Calculated properties

La2CuAuIn6 in Amm2 was studied in DFT-HSE06, where its calculated energy band gap equals 0.00 eV.